Relaxed structures from a DFT study of V on Si's site at the perfect screw dislocation in Si (Fd-3m)

They can include metastable forms and reference structures, such as a clean host or a free molecule. Learned potentials proposed many of the starting structures, and made any amorphous part.

The defect in the dipole's cell (Si575V, net moment 1 μB), relaxed in r2SCAN:
576
Lattice="20.3435 -18.8596 1.9249 19.8426 18.8596 -1.9245 0 0 15.3992" pbc="T T T"
Si 28.894 9.804 -0.96
Si 13.279 8.983 -0.697
Si 26.666 9.048 -0.739
Si 13.277 6.624 -0.63
Si 15.502 9.779 -0.553
Si 24.414 13.001 -0.576
Si 17.763 5.878 -0.463
Si 24.445 5.914 -0.54
Si 19.983 6.682 -0.454
Si 19.974 9.038 -0.494
Si 22.197 9.84 -0.538
Si 15.499 12.136 -0.517
Si 22.189 12.199 -0.483
Si 17.719 12.936 -0.441
Si 17.792 3.523 -0.324
Si 17.697 15.291 -0.304
Si 19.909 16.104 -0.285
Si 13.568 -0.452 0.048
Si 26.72 -0.396 0.042
Si 15.732 0.366 -0.031
Si 39.045 0.386 0.016
Si 19.84 18.456 -0.036
Si 32.347 0.335 0.103
Si 5.594 0.442 0.084
Si 24.645 -3.51 0.393
Si 13.502 -2.812 0.359
Si 5.488 2.788 0.36
Si 34.551 3.501 0.413
Si 26.873 -2.722 0.535
Si 11.317 -3.704 0.644
Si 28.925 0.208 0.563
Si 32.342 2.686 0.564
Si 7.719 3.516 0.608
Si 11.306 -6.025 0.718
Si 7.713 5.893 0.701
Si 29.154 -6.626 0.821
Si 30.024 6.633 0.831
Si 30.022 9.001 0.911
Si 9.056 -6.695 1.042
Si 9.927 6.668 1.043
Si 9.926 9.036 0.959
Si 31.345 -5.78 1.141
Si 27.795 5.876 1.107
Si 31.302 -3.361 1.158
Si 27.802 3.513 1.153
Si 12.153 9.804 1.17
Si 25.551 9.835 1.228
Si 12.203 2.681 1.348
Si 14.408 5.851 1.34
Si 25.547 12.202 1.298
Si 6.762 -2.667 1.38
Si 16.631 6.649 1.436
Si 23.328 6.699 1.395
Si 16.624 9.005 1.388
Si 23.321 9.057 1.368
Si 18.846 9.806 1.43
Si 14.375 12.923 1.395
Si 4.544 -3.493 1.503
Si 33.566 -2.785 1.542
Si 25.577 2.754 1.51
Si 14.424 3.492 1.489
Si 21.106 5.901 1.477
Si 18.837 12.162 1.477
Si 21.056 12.965 1.466
Si 10.283 -0.55 1.604
Si 18.915 2.735 1.634
Si 21.129 3.544 1.608
Si 21.027 15.32 1.61
Si 23.34 -0.395 1.916
Si 33.538 -0.449 1.92
Si 2.191 0.414 1.912
Si 12.402 0.356 1.882
Si 18.986 0.385 1.899
Si 25.511 0.408 1.852
Si 16.778 -0.43 1.952
Si 6.673 -0.341 2.031
Si 35.74 0.374 1.957
Si 19.159 -16.122 2.189
Si 21.371 -15.307 2.207
Si 21.277 -3.542 2.206
Si 16.828 -2.784 2.184
Si 21.351 -12.951 2.335
Si 19.09 -6.698 2.337
Si 21.309 -5.895 2.346
Si 14.616 -3.592 2.289
Si 23.488 -2.733 2.253
Si 35.673 2.717 2.285
Si 4.362 3.574 2.287
Si 16.894 -12.209 2.378
Si 23.569 -12.146 2.409
Si 16.882 -9.854 2.425
Si 23.569 -9.788 2.439
Si 19.103 -9.053 2.381
Si 14.629 -5.949 2.419
Si 14.672 -13.005 2.473
Si 25.795 -6.624 2.512
Si 10.152 -2.776 2.512
Si 12.412 -9.104 2.621
Si 25.789 -8.979 2.576
Si 12.414 -6.752 2.628
Si 28.052 -3.491 2.585
Si 31.166 3.488 2.581
Si 28.033 -5.857 2.698
Si 8.814 2.871 2.655
Si 31.156 5.849 2.702
Si 8.708 0.563 2.933
Si 28.897 9.81 2.889
Si 7.935 -5.873 3.033
Si 28.782 0.525 2.981
Si 11.058 5.858 3.037
Si 32.49 -6.691 3.069
Si 28.917 2.841 3.071
Si 26.683 6.652 3.1
Si 13.272 9.015 3.147
Si 26.675 9.025 3.111
Si 7.945 -3.503 3.155
Si 30.268 -2.753 3.202
Si 11.061 3.49 3.18
Si 13.281 6.649 3.219
Si 24.447 5.914 3.311
Si 15.502 9.785 3.296
Si 22.193 9.833 3.308
Si 15.494 12.141 3.331
Si 24.409 12.991 3.261
Si 24.465 3.561 3.435
Si 17.756 5.871 3.384
Si 19.977 6.676 3.392
Si 19.97 9.033 3.353
Si 22.186 12.191 3.363
Si 17.715 12.94 3.41
Si 34.704 -3.584 3.452
Si 3.394 -2.723 3.486
Si 15.561 2.704 3.473
Si 17.779 3.514 3.521
Si 17.69 15.296 3.548
Si 36.92 -2.782 3.561
Si 22.249 2.76 3.55
Si 19.903 16.105 3.571
Si 3.237 -0.382 3.827
Si 26.726 -0.363 3.763
Si 36.895 -0.431 3.823
Si 15.602 0.36 3.827
Si 22.284 0.412 3.822
Si 13.378 -0.459 3.929
Si 20.094 -0.405 3.852
Si 5.403 0.434 3.902
Si 32.51 0.364 3.926
Si 39.095 0.385 3.858
Si 19.838 18.455 3.851
Si 22.496 -16.095 4.106
Si 17.947 -3.569 4.124
Si 20.158 -2.756 4.1
Si 18.045 -15.338 4.151
Si 24.63 -3.497 4.242
Si 13.487 -2.804 4.208
Si 30.406 -0.573 4.214
Si 5.473 2.793 4.213
Si 18.016 -12.983 4.282
Si 24.69 -12.931 4.336
Si 20.234 -12.178 4.271
Si 20.224 -9.821 4.309
Si 15.755 -6.726 4.333
Si 22.437 -6.661 4.298
Si 17.972 -5.924 4.256
Si 34.53 3.493 4.267
Si 13.544 -12.239 4.442
Si 15.76 -9.083 4.366
Si 22.446 -9.018 4.35
Si 24.658 -5.856 4.393
Si 26.851 -2.687 4.364
Si 32.309 2.688 4.415
Si 26.912 -12.148 4.506
Si 13.541 -9.888 4.503
Si 26.912 -9.793 4.517
Si 11.256 -3.531 4.457
Si 7.658 3.685 4.495
Si 11.265 -5.908 4.553
Si 7.67 6.005 4.568
Si 29.149 -6.684 4.687
Si 30.021 6.652 4.688
Si 29.141 -9.041 4.761
Si 9.929 9.027 4.818
Si 30.022 9.013 4.763
Si 9.051 -6.682 4.896
Si 9.922 6.669 4.893
Si 31.401 -6.018 5.009
Si 27.802 5.884 5.013
Si 31.414 -3.701 5.071
Si 27.802 3.519 5.096
Si 12.161 9.771 5.059
Si 25.542 9.843 5.063
Si 25.536 12.204 5.142
Si 6.77 -2.7 5.201
Si 12.213 2.654 5.226
Si 14.404 5.848 5.19
Si 23.321 6.701 5.242
Si 16.623 9.004 5.238
Si 23.317 9.057 5.215
Si 4.549 -3.51 5.341
Si 14.431 3.481 5.344
Si 21.1 5.904 5.323
Si 16.631 6.645 5.287
Si 18.848 9.806 5.28
Si 18.838 12.164 5.326
Si 14.382 12.911 5.257
Si 21.061 12.968 5.315
Si 33.596 -2.813 5.392
Si 25.574 2.782 5.371
Si 8.686 0.533 5.456
Si 18.908 2.737 5.479
Si 21.121 3.549 5.453
Si 21.034 15.325 5.459
Si 33.667 -0.459 5.749
Si 6.567 -0.375 5.737
Si 18.964 0.386 5.726
Si 25.64 0.438 5.675
Si 16.774 -0.432 5.756
Si 23.428 -0.378 5.762
Si 2.199 0.411 5.818
Si 35.83 0.36 5.8
Si 12.3 0.326 5.876
Si 19.173 -16.124 6.038
Si 16.822 -2.783 6.025
Si 21.383 -15.314 6.056
Si 14.612 -3.593 6.134
Si 21.281 -3.533 6.06
Si 23.495 -2.721 6.109
Si 35.681 2.702 6.123
Si 4.36 3.572 6.145
Si 21.358 -12.958 6.185
Si 16.889 -12.209 6.231
Si 19.101 -9.05 6.234
Si 19.091 -6.694 6.191
Si 21.31 -5.889 6.199
Si 14.668 -13.011 6.331
Si 23.576 -12.155 6.26
Si 16.88 -9.853 6.278
Si 23.567 -9.8 6.29
Si 14.631 -5.948 6.261
Si 12.409 -9.089 6.446
Si 25.793 -9.018 6.42
Si 12.408 -6.732 6.432
Si 25.784 -6.657 6.356
Si 28.002 -3.514 6.402
Si 8.821 2.757 6.364
Si 31.126 3.481 6.443
Si 28.009 -5.877 6.541
Si 10.162 -2.885 6.504
Si 31.14 5.849 6.554
Si 30.368 -0.601 6.693
Si 28.893 9.812 6.741
Si 10.266 -0.578 6.78
Si 7.919 -5.873 6.889
Si 30.254 -2.909 6.917
Si 11.041 5.852 6.886
Si 26.652 6.723 6.94
Si 32.508 -6.741 6.991
Si 7.916 -3.505 7.032
Si 28.906 2.762 7.03
Si 11.029 3.483 7.005
Si 13.278 8.982 7.017
Si 26.658 9.069 6.956
Si 13.276 6.623 7.076
Si 24.417 12.994 7.118
Si 17.764 5.878 7.237
Si 24.438 5.926 7.16
Si 19.985 6.681 7.245
Si 19.975 9.038 7.205
Si 15.502 9.776 7.151
Si 22.199 9.838 7.159
Si 15.498 12.133 7.189
Si 22.19 12.196 7.215
Si 34.71 -3.595 7.314
Si 3.411 -2.725 7.33
Si 15.581 2.713 7.331
Si 24.447 3.574 7.289
Si 17.717 12.935 7.264
Si 36.918 -2.786 7.423
Si 22.235 2.767 7.397
Si 17.795 3.524 7.377
Si 17.692 15.291 7.403
Si 19.905 16.103 7.42
Si 32.388 0.311 7.616
Si 22.268 0.415 7.637
Si 3.367 -0.381 7.694
Si 13.57 -0.449 7.749
Si 20.067 -0.403 7.685
Si 26.632 -0.385 7.694
Si 36.869 -0.439 7.711
Si 15.735 0.369 7.671
Si 39.058 0.383 7.728
Si 19.831 18.454 7.682
Si 5.592 0.439 7.788
Si 20.149 -2.753 7.948
Si 28.744 0.544 7.912
Si 22.493 -16.094 7.97
Si 18.047 -15.339 7.995
Si 17.939 -3.564 7.972
Si 18.018 -12.985 8.129
Si 20.235 -12.18 8.117
Si 22.434 -6.665 8.147
Si 17.965 -5.92 8.106
Si 24.631 -3.509 8.088
Si 13.503 -2.809 8.06
Si 5.487 2.785 8.063
Si 34.525 3.469 8.099
Si 24.691 -12.931 8.197
Si 20.224 -9.825 8.157
Si 15.754 -9.081 8.217
Si 22.444 -9.021 8.198
Si 15.746 -6.724 8.184
Si 24.656 -5.867 8.238
Si 26.85 -2.706 8.226
Si 32.307 2.643 8.222
Si 13.529 -12.229 8.291
Si 11.319 -3.701 8.344
Si 7.718 3.512 8.31
Si 26.906 -12.13 8.405
Si 13.526 -9.865 8.35
Si 26.907 -9.78 8.396
Si 11.307 -6.021 8.418
Si 7.712 5.888 8.405
Si 29.141 -6.677 8.534
Si 30.019 6.665 8.542
Si 29.143 -9.038 8.615
Si 30.025 9.025 8.618
Si 9.056 -6.689 8.742
Si 9.926 6.66 8.75
Si 9.924 9.026 8.672
Si 27.766 6 8.848
Si 31.366 -5.934 8.868
Si 31.362 -3.58 8.932
Si 27.751 3.682 8.908
Si 12.154 9.787 8.901
Si 25.549 9.842 8.933
Si 12.204 2.682 9.05
Si 14.408 5.853 9.046
Si 25.547 12.207 8.999
Si 6.762 -2.67 9.079
Si 16.633 6.648 9.138
Si 23.327 6.703 9.1
Si 16.626 9.005 9.091
Si 23.32 9.06 9.07
Si 18.848 9.805 9.131
Si 14.373 12.918 9.104
Si 4.546 -3.499 9.2
Si 33.576 -2.816 9.24
Si 25.567 2.793 9.213
Si 14.425 3.493 9.191
Si 21.106 5.902 9.18
Si 18.838 12.161 9.179
Si 21.058 12.964 9.166
Si 10.285 -0.549 9.303
Si 18.919 2.737 9.338
Si 21.133 3.546 9.315
Si 21.027 15.318 9.312
Si 25.485 0.438 9.533
Si 33.464 -0.475 9.556
Si 23.325 -0.381 9.613
Si 35.687 0.349 9.64
Si 2.184 0.412 9.623
Si 12.403 0.357 9.583
Si 18.99 0.387 9.61
Si 16.782 -0.428 9.657
Si 6.675 -0.343 9.732
Si 19.161 -16.124 9.891
Si 21.371 -15.308 9.909
Si 21.275 -3.539 9.905
Si 16.831 -2.782 9.886
Si 23.483 -2.722 9.949
Si 21.35 -12.953 10.036
Si 19.089 -6.7 10.038
Si 21.307 -5.893 10.048
Si 14.619 -3.587 9.99
Si 35.657 2.696 9.972
Si 4.361 3.575 9.99
Si 16.885 -12.221 10.076
Si 23.567 -12.149 10.11
Si 16.878 -9.862 10.125
Si 23.565 -9.792 10.14
Si 19.099 -9.057 10.082
Si 14.632 -5.943 10.12
Si 14.662 -13.027 10.166
Si 25.784 -6.633 10.21
Si 10.154 -2.774 10.212
Si 12.416 -9.091 10.322
Si 25.783 -8.986 10.276
Si 12.418 -6.742 10.33
Si 28.016 -3.509 10.263
Si 31.159 3.474 10.256
Si 28.018 -5.87 10.395
Si 28.783 0.557 10.386
Si 8.814 2.869 10.356
Si 31.16 5.84 10.39
Si 8.709 0.562 10.633
Si 28.897 9.822 10.597
Si 7.935 -5.871 10.734
Si 28.912 2.85 10.733
Si 11.059 5.856 10.742
Si 32.491 -6.714 10.83
Si 30.242 -2.834 10.836
Si 26.67 6.703 10.84
Si 26.668 9.062 10.836
Si 7.946 -3.501 10.856
Si 11.061 3.488 10.882
Si 13.282 6.646 10.93
Si 13.273 9.012 10.868
Si 24.446 5.925 11.022
Si 15.503 9.786 11
Si 22.194 9.834 11.011
Si 15.494 12.142 11.037
Si 24.411 12.991 10.965
Si 17.757 5.871 11.086
Si 19.978 6.676 11.094
Si 19.972 9.032 11.055
Si 22.188 12.191 11.065
Si 17.715 12.942 11.112
Si 34.694 -3.588 11.171
Si 3.395 -2.726 11.185
Si 15.564 2.702 11.174
Si 17.782 3.514 11.224
Si 24.472 3.57 11.15
Si 36.907 -2.782 11.27
Si 22.258 2.765 11.261
Si 17.688 15.299 11.251
Si 19.901 16.107 11.271
Si 26.777 -0.331 11.385
Si 3.24 -0.384 11.529
Si 36.825 -0.432 11.537
Si 15.604 0.359 11.53
Si 22.309 0.416 11.541
Si 19.826 18.457 11.544
Si 13.379 -0.457 11.631
Si 20.113 -0.4 11.564
Si 32.417 0.31 11.599
Si 5.405 0.435 11.603
Si 39.048 0.381 11.566
Si 30.278 -0.644 11.665
Si 22.494 -16.096 11.809
Si 18.031 -15.348 11.846
Si 17.953 -3.567 11.826
Si 20.165 -2.753 11.804
Si 24.641 -3.478 11.929
Si 13.489 -2.802 11.908
Si 5.474 2.795 11.913
Si 18.01 -12.991 11.98
Si 24.69 -12.929 12.038
Si 20.23 -12.18 11.97
Si 20.224 -9.822 12.01
Si 15.757 -6.726 12.032
Si 22.442 -6.654 11.997
Si 17.974 -5.923 11.957
Si 26.856 -2.647 12.046
Si 34.523 3.474 11.957
Si 13.543 -12.243 12.134
Si 15.76 -9.084 12.065
Si 22.447 -9.013 12.051
Si 24.664 -5.839 12.09
Si 32.304 2.649 12.083
Si 26.912 -12.143 12.208
Si 13.542 -9.89 12.2
Si 26.913 -9.786 12.219
Si 11.258 -3.527 12.158
Si 7.659 3.689 12.195
Si 11.266 -5.902 12.254
Si 7.672 6.009 12.268
Si 29.143 -6.667 12.392
Si 30.03 6.645 12.379
Si 29.139 -9.028 12.465
Si 9.929 9.039 12.519
Si 30.025 9.009 12.461
Si 9.052 -6.673 12.6
Si 9.923 6.678 12.593
Si 31.371 -5.944 12.736
Si 27.819 5.865 12.712
Si 31.334 -3.601 12.825
Si 27.848 3.485 12.788
Si 12.152 9.806 12.764
Si 25.538 9.856 12.784
Si 6.771 -2.699 12.901
Si 12.213 2.652 12.927
Si 14.407 5.84 12.892
Si 16.626 9.004 12.938
Si 23.316 9.059 12.921
Si 25.534 12.213 12.854
Si 4.551 -3.51 13.041
Si 14.432 3.476 13.044
Si 21.1 5.904 13.028
Si 16.631 6.644 12.988
Si 23.32 6.702 12.95
Si 18.849 9.806 12.98
Si 18.841 12.164 13.025
Si 14.376 12.922 12.957
Si 21.063 12.969 13.014
Si 33.559 -2.821 13.102
Si 25.61 2.779 13.076
Si 8.688 0.533 13.154
Si 18.91 2.736 13.181
Si 21.124 3.549 13.158
Si 21.037 15.326 13.156
Si 6.571 -0.374 13.436
Si 18.971 0.385 13.43
Si 25.748 0.437 13.369
Si 33.519 -0.48 13.495
Si 16.779 -0.433 13.457
Si 23.503 -0.37 13.469
Si 2.193 0.413 13.512
Si 35.723 0.355 13.52
Si 12.298 0.325 13.577
Si 19.162 -16.126 13.737
Si 16.824 -2.784 13.725
Si 21.376 -15.313 13.755
Si 14.614 -3.594 13.834
Si 21.296 -3.527 13.761
Si 23.516 -2.715 13.809
Si 35.663 2.702 13.827
Si 4.361 3.579 13.843
Si 21.359 -12.954 13.884
Si 16.884 -12.217 13.928
Si 19.101 -9.051 13.934
Si 19.095 -6.693 13.891
Si 21.316 -5.884 13.899
Si 14.662 -13.025 14.022
Si 23.58 -12.144 13.959
Si 16.879 -9.858 13.976
Si 23.578 -9.783 13.989
Si 14.631 -5.949 13.96
Si 12.411 -9.091 14.143
Si 25.807 -8.984 14.118
Si 12.409 -6.734 14.131
Si 25.812 -6.611 14.053
Si 28.067 -3.394 14.074
V 30.367 0.205 14.079
Si 8.822 2.757 14.062
Si 31.172 3.445 14.131
Si 28.039 -5.786 14.234
Si 10.162 -2.884 14.205
Si 31.147 5.83 14.238
Si 30.22 -2.374 14.526
Si 10.265 -0.578 14.482
Si 7.919 -5.869 14.593
Si 29.008 2.54 14.635
Si 11.042 5.853 14.582
Si 26.668 6.692 14.64
Si 32.487 -6.691 14.7
Si 7.915 -3.502 14.734
Si 11.029 3.484 14.703
Si 34.698 -3.584 15.019
Si 3.413 -2.723 15.028
Si 15.58 2.708 15.03
Si 24.461 3.558 14.988
Si 36.91 -2.782 15.123
Si 22.245 2.761 15.097
Si 22.299 0.409 15.332
Si 3.369 -0.379 15.385
Si 20.087 -0.404 15.382
Si 36.848 -0.433 15.398
Si 20.155 -2.754 15.647
Si 22.492 -16.091 15.666
Si 18.036 -15.345 15.694
Si 17.942 -3.564 15.671
Si 18.013 -12.989 15.827
Si 20.232 -12.182 15.815
Si 22.44 -6.664 15.846
Si 17.966 -5.921 15.805
Si 24.696 -12.923 15.895
Si 20.225 -9.825 15.856
Si 15.753 -9.084 15.916
Si 22.446 -9.019 15.897
Si 15.746 -6.726 15.883
Si 24.663 -5.864 15.939
Si 13.534 -12.239 15.986
Si 13.525 -9.873 16.047
Si 26.91 -12.114 16.102
Si 26.917 -9.759 16.091
Si 29.15 -8.999 16.308
